Simulation summary

At the Boltzmann equation in r2SCAN+U, with La's mass set to 300 level, quadruple perovskite LaCu₃Cr₄O₁₂ (temperature: 300, mass of: La, mass: 300.0) shows a mean fractional linewidth ⟨Γ/ω⟩ at T = 300 K from the phonon BTE (r2SCAN+U, one element assigned a different mass) of 0.60 % and a relative contribution of four-phonon processes to the scattering of heat-carrying modes at 300 K, from the r²SCAN+U Boltzmann transport equation with the atomic mass of one element modified of 2.1 %.